{"compound": "monoclinic hafnium oxide", "space_group": "P21/c, No. 14", "system": "point defect Pb_Hf, total spin moment of 1 μB in the +1 charge state and 0 μB in the 0 charge state", "method": "HISS", "remark": "the host also self-traps holes; from an extrapolated curve; such barriers missed their lab check, and real ones can be far lower", "classical capture barrier from the configuration-coordinate curves (hole capture at charge 0) [eV]": 0.08, "Marcus capture barrier (hole capture at charge 0) [eV]": 0.08}